Computed values

Task: estimate the HSE06-D3(BJ)//r2SCAN+rVV10 result for the etch step (*Si)SiI3 + HI(g) → *SiH + SiI4(g) (HI breaking the last Si-Si back bond; once the site has reacted with 2 HI) on Si(111) with a monolayer of H (one on each outermost Si atom) (1.15 nm² cell) (remark: not checked against measurements).
Answer: adsorption energy before reaction (negative if bound) -0.36 eV and reaction energy (from the separated reactants to the separated products, at the best site found) -0.89 eV

Task: estimate the HSE06-D3(BJ)//r2SCAN+rVV10 result for the reaction O-GaEt2* + OH → O-GaEt(OH)* + Et (ligand's substitution by a radical; following O-H* + GaEt3 → O-GaEt2* + C2H6; the grafted Ga is bonded to one O and one OH of the surface) on hydroxylated α-cristobalite SiO₂(101) with 4.9 single silanols per nm² (1.63 nm² cell) (remark: not checked against measurements; an electron probably moves on adsorption; the surface has already gained unpaired spins).
Answer: adsorption energy before reaction (negative if bound) -2.11 eV

Task: estimate the RPBE//r2SCAN+rVV10 result for the etch step (*Ge)2GeBr2 + HBr(g) → (*Ge)GeBr3 + *GeH (HBr breaking the Ge-Ge back bond; once the site has reacted with 1 HBr) on (2×1) Ge(100) with one hydrogen atom chemisorbed on each atom of the surface dimers (1.28 nm² cell) (remark: not checked against measurements).
Answer: adsorption energy before reaction (negative if bound) 0.00 eV and reaction energy (from the separated reactants to the product) 0.05 eV